{"formula": "gaseous ZnMe2(NMe3)", "case": "name: dimethyl(trimethylamine)zinc", "xc": "ωB97M-V//ωB97X-D3(BJ)", "C(2p) character of the hole left by vertical ionisation [%]": 85, "C(2s) character of the hole left by vertical ionisation [%]": 7, "weight of the vertical-ionisation hole orbital outside the span of the occupied free-atom shells [%]": 5, "√⟨r²⟩ of the orbital emptied upon vertical ionization [Å]": 2.0}
{"formula": "substitutional Si on Sc sites at the Al3Sc(111)/O-terminated α-quartz SiO2(0001) coincidence interface", "case": "one solute atom per 0.87 nm², matched at 3:4 surface cells, rotated by 30°, SiO2 strained by 1.7% and 1.7%", "xc": "r²SCAN", "remark": "not checked against measurements; an idealized interface, with no sites tried inside the SiO2; the partner has distorted; a lower structure may exist; the conductor would break within itself first; the fracture surfaces are metastable; the bare oxygen-rich face may have a lower form", "substitutional-solute segregation energy to the Al3Sc fracture surface from bulk Al3Sc (negative for favorable segregation) [eV]": -2.21}
{"formula": "monoclinic HfO2(001) between TaC(001) electrodes", "case": "O atom (bonded to 3 Hf at 2.02 to 2.38 Å and 1 Ta at 2.20 Å; 2.1 Å into the monoclinic HfO2(001) from the electrode's outer plane) in a stack", "xc": "PBEsol ΔSCF on r2SCAN geometries", "remark": "atoms' shifts narrowly missed their lab check; one small model of the interface; the oxide's binding energies are probably too high", "E_B(O 1s) relative to E_F, calibrated to one measured peak [eV]": 531.46}
{"formula": "alpha-quartz SiO2", "sg": "P3221, #154", "case": "boron–vacancy defect pair (B_Si–V_O), in its lowest form at each charge", "xc": "r²SCAN", "remark": "not checked against measurements", "Ω_rel for q = +1 with E_F at the valence-band maximum [Å3]": -8.2, "relaxation volume for q = +1, E_F at the CBM [Å3]": 6.7, "dE_f/dε_∥ ((001) biaxial strain, tension positive, charge state +1, E_F = E_VBM) [meV/%]": 26, "strain derivative of the defect formation energy for uniaxial stress along [100] (tensile strain positive), charge state +1, E_F at the VBM, minimum over defect orientations [meV/%]": -34, "max. dE_f/dε over orientations (uniaxial stress ∥ [100], tensile ε > 0, q = +1, E_F = E_VBM) [meV/%]": 72}